{"formula": "rutile TiO2, clean (110) surface", "case": "ordered monolayer of the thiol C12H10S (R-SH → RS* + H*, R = biphenyl-4-yl, H* on a surface anion), areal density 3.49 nm⁻², 2-molecule supercell", "xc": "rev-vdW-DF2", "remark": "this kind of calculation missed its lab check; sensitive to the slab's thickness; such tilts were far too large", "average chain tilt angle with respect to the surface normal [°]": 42.5}
{"formula": "bare diamond(100), with symmetric dimers (2×1)", "case": "O atom (bonded to H and C) of intact adsorbed acetic acid, coverage 0.99 per nm²", "xc": "r²SCAN+rVV10", "remark": "a lower magnetic state wasn't used; at best metastable, as a reacted form is lower", "oxygen–hydrogen bond length [angstrom]": 0.97, "oxygen–carbon bond length [angstrom]": 1.38, "height relative to the topmost heavy atom of the surface before adsorption [angstrom]": 2.3}
{"formula": "Y,H-codoped monoclinic HfO2 (P21/c) with Y on 6.25% of cation sites and H on 3.12% of anion sites", "case": "σ = 0, single SQS configuration, Hf30Y2O62H2", "xc": "r²SCAN+rVV10", "remark": "not checked against measurements", "VRH bulk modulus [GPa]": 198, "Hill-averaged shear modulus [GPa]": 99}
{"formula": "zinc-blende GaP", "sg": "F-43m, no. 216", "case": "vacancy–Te complex (V(Ga)–Te(P)), in the q = -2 charge state", "xc": "DFT-r2SCAN", "mean Bader charge per atom for 3 P atoms lying 2.7 Å from the defect center [e]": -0.70, "mean Bader charge per atom for 3 Ga atoms lying 3.2 Å from the defect center [e]": 0.73, "mean Bader charge per atom for 6 Ga atoms lying 3.9 Å from the defect center [e]": 0.77, "mean Bader charge per atom for 3 Ga atoms lying 4.6 Å from the defect center [e]": 0.78}